Task: estimate the DD-PBE0 result for one added water molecule (whole or as two hydroxyls) in amorphous In-Ga-Zn oxide (In:Ga:Zn = 2:1:1) (at a site beside a void where it rests at charge 0 as two hydroxyls, with O bonded to Ga at 1.86 Å, Zn at 1.95 Å, and O bonded to Ga at 2.03 Å, Zn at 2.05 Å, In at 2.21 Å, Fermi level at the conduction band minimum, against water vapour) (remark: a learned potential made the glass; not checked against measurements, and a related check on crystals missed; without dispersion; one site in one model).
Answer: formation energy in charge state 0 -0.59 eV

Task: estimate the RPBE on rescaled rev-vdW-DF2 geometries result for the I_Si defect in the topmost plane of the Si-terminated (021) surface of ZrSi₂ (axes c < a < b, I relaxes off the site) (remark: the same calculation in rev-vdW-DF2 missed its lab check on pure metals).
Answer: formation energy of substitutional I on the Si site relative to HI(g) − 1/2 H₂(g) and Si(s) -1.54 eV and solute segregation energy (zero at the corresponding site 5.6 Å deep, negative where this site is more stable) -5.08 eV

Q: What does transition-state theory on CCSD(T)//PBE0-D3(BJ) give for the gas-phase reaction InBr3 + H2S → InBr2(SH) + HBr (remark: not checked against measurements; the saddle lies below the separated products; the barrier from the reactants' complex may be much higher)?
A: The log10 of the effective first-order rate constant in s⁻¹ for 100 Pa of coreactant at 200 °C is 0.5, the log10 of the effective first-order rate constant in s⁻¹ for 100 Pa of coreactant at 300 °C is 0.9 and the log10 of the effective first-order rate constant in s⁻¹ for 100 Pa of coreactant at 400 °C is 1.2.

Q: What does r2SCAN give for an O atom (bonded to 4 Zn; 3.57 Å from the defect) at an O vacancy holding one H (charge -1; as H on metal; the missing O was bonded to 1 In, 1 Ga and 2 Zn; nearest metals In at 1.7 Å, In at 2.1 Å, Zn at 2.2 Å, Ga at 2.7 Å and Zn at 3.2 Å) in amorphous In-Ga-Zn oxide (In:Ga:Zn = 1:1:2) (remark: not checked against measurements; a learned potential made the glass; metals trap two of the electrons, and in HSE06 such forms are almost never as stable as charge +1; includes a lasting rearrangement of the glass; without the cell's charged background, about 0.2 eV higher per unit of positive charge; with the core hole its sign may differ)?
A: The initial-state O 1s core-level binding energy shift relative to the O average in the defect-free film is -0.26 eV and the initial-state contribution to the O 1s binding energy shift, referenced to the same atom with no defect present is -0.13 eV.

Q: What does transition-state theory on rev-vdW-DF2//r²SCAN+rVV10 give for the reaction MoCp2H2 → MoH(C5H5)2* + H* (MoCp2H2 = bis(cyclopentadienyl)dihydridomolybdenum) on bare (111) face of copper (at a gas pressure of 10 Pa, in a 0.88 nm² simulation cell) (remark: this method missed its lab check on sticking probabilities; assumes that the H is carried off)?
A: The log10 of the net rate per site in s⁻¹ at 150 °C, ignoring competing reactions is 4.2, the log10 of the net rate per site in s⁻¹ at 250 °C, ignoring competing reactions is 4.1, the log10 of the net rate per site in s⁻¹ at 350 °C, ignoring competing reactions is 3.9 and the log10 of the net rate per site in s⁻¹ at 450 °C, ignoring competing reactions is 3.5.

Task: estimate the HISS result for V_In–2H complex near the interface of a-Al₂O₃ on a-In₃GaZn₂O₈ (z = 2.3 Å into amorphous In₃GaZn₂O₈, with z = 0 at interface 1) (remark: one site in one model; a metastable level in HSE06; the same calculation in HSE06 missed its lab check).
Answer: (0/-1) charge transition level above the a-In₃GaZn₂O₈ VBM 1.33 eV

Task: estimate the RPBE ΔSCF on r²SCAN+rVV10 geometries result for a C atom (in CH3; bonded to 3 H, and to Si of the surface) of reacted ZnMe2 (split into CH3Zn (on Ni and Si) and CH3 (on Si)) on bare NiSi(010), in the setting Pnma, whose b is the shortest axis (coverage 0.89 per nm²) (remark: its lab check passed, but had no case like this; the thin slab distorts; the surface is metastable, as it has a lower form; other products may be lower).
Answer: C 1s XPS peak position on a Fermi-referenced binding-energy scale calibrated with one measured line 283.56 eV

Q: What does rev-vdW-DF2 give for atomic O adsorbed on Mo(321) precovered with 16.2 Si per nm² (1.11 nm² cell) (remark: this method missed its lab check on clean surfaces)?
A: The reaction energy of formation from gaseous H₂O and gaseous H₂ is -1.10 eV and the change in adsorbate binding energy from the clean surface (positive = weakened, negative = strengthened) is 0.72 eV.

Q: What does B2GP-PLYP-D3(BJ)//ωB97X-D3(BJ) give for the gas-phase dissociative electron attachment e⁻ + HfCl(NMe2)2 → Hf(NMe2)2⁻ + Cl (remark: not checked against measurements)?
A: The thermodynamic threshold (T = 0 K) is 5.27 eV.

Q: What does DD-PBE0 give for F on O's site in amorphous In-Ga-Zn oxide (In:Ga:Zn = 2:1:3) (at an O site originally bonded to Zn at 1.88 Å, Zn at 1.92 Å, In at 2.04 Å, Fermi level at the conduction band minimum, against ½F2 and ½O2) (remark: a learned potential made the glass; not checked against measurements; one site in one model)?
A: The formation energy in charge state +1 is -0.75 eV and the formation energy in charge state -1 is 0.05 eV.

Task: estimate the HSE06 result for PbNiLu [#189] (r2SCAN-relaxed structure).
Answer: resistivity–mean free path product for transport along a, constant-λ approximation 54.2 ×10⁻¹⁶ Ω m², (ρ₀λ)_c, constant mean free path 10.8 ×10⁻¹⁶ Ω m² and ratio λ/⟨σ⟩ of mean free path to direction-averaged conductivity (constant λ) 23.2 ×10⁻¹⁶ Ω m²

Task: estimate the HSE06 result for Be substituting for Si in 4H-silicon carbide (Wyckoff 2b site, 4-fold coordinated by C, mean neighbour distance 1.89 Å) (remark: a lower state may be missing).
Answer: highest thermodynamically stable charge state 0.00 e and lowest charge state that is stable -2 e

Task: estimate the rev-vdW-DF2 result for an interstitial F atom beneath the Ir(111) surface (most favorable subsurface site in the 2.15–4.3 Å depth range for the most weakly adsorbed atom at a coverage of 5.2 F atoms per nm² (3 per supercell), the rest left on the surface) (remark: metastable, as a structure with a displaced host atom lies over 1 eV lower).
Answer: maximum host-atom displacement induced by all F atoms in the cell 0.66 Å and substrate distortion energy E_dist per cell from all fluorine atoms combined 3.31 eV

Q: What does r²SCAN+rVV10 give for the reaction Si-F + HF → Si-F + HF of one molecule with one Si-F bond in fluorosilicate glass (SiOF) with 7 atomic percent fluorine (model composition Si₃₆F₈O₆₈) (attack at a single representative 1.58 Å bond, on a four-coordinate Si with F at 1.58 Å and O at 1.60, 1.60 and 1.61 Å, departing F bound to 1 Si) (remark: the glass is a bond-switching model)?
A: The computed Γ-point band gap of the cell before the molecule is introduced is 6.45 eV, the computed E_g (supercell, Γ, pre-reaction complex) is 6.44 eV, the computed supercell bandgap at the Γ point in the transition state is 6.37 eV and the computed E_g (supercell, Γ, product state) is 6.45 eV.

Q: What does r²SCAN+rVV10 give for a W atom (in F3W; bonded to 3 F, and to 3 O of the surface) of the adsorbed product of the step O-H* + (O)2WF4* → (O)3WF3* + HF (earlier: WF6 binds at O-H and loses F as HF, then the grafted group loses F as HF to another O-H) on a-SiO₂ functionalized with OH at 4.1 groups/nm² (surface coverage 0.69 nm⁻²) (remark: one small patch, and a learned potential made the glass; the surface is metastable, as it has a lower form; the product may have lower forms)?
A: The shortest W–F bond length is 1.84 Å, the largest bond length d(W–F) is 1.88 Å, the shortest W(adsorbate)–O(surface) bond length is 1.88 Å, the maximum W–O bond distance to the substrate is 1.91 Å and the perpendicular height above the outermost heavy atom of the adsorbate-free substrate is -0.3 Å.

Task: estimate the B3LYP-D4/C-PCM result for the third transition state in the aqueous cleavage of the Zr-O bond of Zr(OH)2F-OZr(OH)3 (a cluster model of ZrO2) by HF with H3O⁺ (3 further explicit waters, etchant at 1 mol/L, its parts already together, a path on which the metal first binds the new group; at this point: 2 H transfers).
Answer: Zr(central)–O(leaving) bond length 2.282 Å and imaginary frequency magnitude 564 cm⁻¹

Q: What does r²SCAN ΔSCF on r²SCAN+rVV10 geometries give for an F atom (bonded to Al of the surface) of reacted NF3 (split into N (on Al and Ni) and 3 × F (on Al)) on clean (110)-oriented NiAl surface (surface coverage 1.08 nm⁻²) (remark: its lab check passed, but had no case like this; other products may be lower)?
A: The F 1s XPS peak position on a Fermi-referenced binding-energy scale calibrated with one measured line is 683.48 eV.

Task: estimate the LDA on r²SCAN+rVV10 geometries result for Mo in place of Nb at the 180° domain wall on (11-20) in R3c LiNbO3 (the Y wall, charge +1, defect at (0.5, 0.5, 0.5) of the non-polar parent's rhombohedral cell, one defect per 82 Å² of wall) (remark: not checked against measurements; uncorrected for its images' field, which can attract the wall).
Answer: binding energy of the defect to the domain wall, positive for attraction 0.021 eV and abs(E_domain 1 − E_domain 2) of the defect 0.007 eV

Task: estimate the PBEsol on rescaled r²SCAN geometries result for a free-standing 1.89 nm thick (111) film of Al3Sc [Pm-3m] (8 atomic layers, with 3.5 F atoms/nm² adsorbed in an ordered layer on the top face) (remark: this method missed its lab check on elements' work functions).
Answer: (Φ_top + Φ_bottom)/2 4.36 eV

Task: estimate the RPBE on r²SCAN+rVV10 geometries result for a shorted capacitor of tetragonal (P42/nmc) ZrO2 (100) between Ti-ended TiN(111) electrodes (8 cation planes thick, clamped to the polar phase's lattice, pseudocubic indices, fourfold axis in the plane along the polar phase's long axis, rock-salt TiN strained to fit the film, abrupt single-domain model) (remark: not checked against measurements; a band edge is near the Fermi level in r2SCAN+rVV10, so carriers may spill into the film).
Answer: part of the energy relative to the polar capacitor that comes from the two interfaces and the field -0.33 J/m²

Task: estimate the r²SCAN+rVV10 result for the 8-formula-unit anatase TiO₂ cell containing 2 Sc_Ti and 1 oxygen vacancy (V_O) (lowest-energy config. found, stress σ = 0, s.g. P1, ideal anatase axes a ≤ b) (remark: not checked against measurements; the anatase cell is probably only metastable; the anatase cell is partly reconstructed).
Answer: lattice parameter a 3.406 Å, unit-cell edge length b 3.649 Å, length of lattice vector c 10.757 Å, V per formula unit 32.18 Å3 and maximum lattice angle deviation from 90° 14.7 deg

Q: What does r²SCAN+rVV10//rev-vdW-DF2 give for the surface step WOF₄* + Si* → WOF₃* + SiF* on the (110) face of tungsten (remark: the same calculation in rev-vdW-DF2 missed its lab check)?
A: The E_act vs. separately adsorbed reactants is 0.50 eV.

Task: estimate the LAK on r²SCAN geometries result for a Zn atom (bonded to 4 O at 1.91 to 2.02 Å) in amorphous InGaZnO₄ cooled from the melt at 3 K/ps (undefected host, quenched structure no. 2) (remark: such values missed their lab check; a learned potential made the glass).
Answer: nuclear quadrupole coupling constant C_Q of ⁶⁷Zn -19.7 MHz

Q: What does r2SCAN give for interstitial H near the interface of Al2O3 on As-terminated In0.5Ga0.5As(001) (Al₂O₃/In₀.₅Ga₀.₅As(001) interface 2, lower As-terminated In₀.₅Ga₀.₅As face, 1.6 Å away on the In₀.₅Ga₀.₅As side, coordinated by 1 As (q = +1) or 1 As (q = -1)) (remark: one site in one model; one charge is only metastable; not converged with the cell's size; the same calculation in HSE06 missed its lab check)?
A: The E(+1/-1) − E_V, with E_V of In₀.₅Ga₀.₅As is 0.37 eV and the E(0/-1) − E_V, with E_V of In₀.₅Ga₀.₅As is 0.35 eV.

Q: What does ωB97M-V//ωB97X-D3(BJ) give for the gas-phase dissociation ReCl2⁻ → ReCl + Cl⁻ (remark: not checked against measurements; a ground state's spin is unsure)?
A: The E_diss at 0 K is 3.10 eV.

Q: What does optB88-vdW on rev-vdW-DF2 geometries give for an ordered monolayer of the phosphonic acid C12H11O3P (R-PO(OH)2 → RPO3H* + ½ H2, R = biphenyl-4-yl) on unfunctionalized TiN(100) (packing density 4.48 molecules/nm², 2 per supercell) (remark: not checked against measurements; noisy by about 0.05 eV)?
A: The bare-surface work function Φ_0 is 3.18 eV.

Task: estimate the HSE06 ΔSCF on r²SCAN+rVV10 geometries result for a C atom (in a molecule with no bond to the surface; bonded to H, O and 2 C) of intact adsorbed iPrOH on OH- and H-passivated Si(100)-2×1 (one of each per dimer, OH lining one side of the row and H the other) (surface coverage 0.85 nm⁻²).
Answer: BE(C 1s) relative to E_vac of the surface prior to adsorption (single-line experimental calibration) 291.00 eV

Task: estimate the CCSD(T)//ωB97X-D3(BJ) result for the gas-phase dissociative ionization e⁻ + ZrCpH → ZrH⁺ + Cp + 2 e⁻ (remark: not checked against measurements).
Answer: thermodynamic threshold (T = 0 K) 11.51 eV

Task: estimate the HSE06 result for V_O with added H near the a-HfO₂/a-InGaZn₄O₇ interface (z = 2.7 Å into amorphous InGaZn₄O₇, with z = 0 at interface 1) (remark: one site in one model; includes a wider rearrangement of the stack; a lower structure may be missing; the passivant doesn't stay bonded at the defect; binding against interstitial H probably comes from the glass's unlike sites, not an attraction; not checked against measurements).
Answer: binding energy (positive if bound) relative to interstitial H 5.8 Å into the amorphous InGaZn₄O₇, Fermi level at mid-gap of amorphous InGaZn₄O₇ 0.31 eV

Q: What does ωB97M-V//ωB97X-D3(BJ) give for the gas-phase silylation Ta((CH3)3CN)(N(CH3)2)3 + SiH4 → Ta((CH3)3CN)(N(CH3)2)2(SiH3) + HN(CH3)2 (remark: not checked against measurements)?
A: The enthalpy of reaction at 298 K is 80.6 kJ mol⁻¹, the Gibbs free energy change for the reaction at 100 °C and 1 bar is 59.9 kJ mol⁻¹, the Gibbs free energy change for the reaction at 200 °C and 1 bar is 54.5 kJ mol⁻¹, the Gibbs free energy change for the reaction at 300 °C and 1 bar is 49.1 kJ mol⁻¹ and the Gibbs free energy change for the reaction at 400 °C and 1 bar is 43.7 kJ mol⁻¹.

Task: estimate the r²SCAN on HSE06 geometries result for a vacancy of Ga next to a vacancy of N in wurtzite GaN [P63mc] (charge +3, spin 3/2, about Cs symmetry, nucleus: Ga with 4 N at 1.93 to 1.94 Å, 1.94 Å from the atom with the most spin, mean of 2 alike, the lower in isotropic coupling's size of 2 such) (remark: a state with opposed spins is lower; the ground state is unsure; the sign means little, as η is near 1).
Answer: ⁶⁹Ga nuclear quadrupole coupling eQV_zz/h -8.37 MHz

Q: What does r²SCAN+rVV10 give for monoclinic (P21/c) Hf0.5Zr0.5O2 with Dy on 18.8% of the cation sites and compensating vacancies on 4.69% of the O sites (stress-free, one quasi-random Hf13Zr13Dy6O61 cell)?
A: The effective coordination number (ECN) of O is 3.3 and the average bond distance of O to its bonded neighbors is 2.145 Å.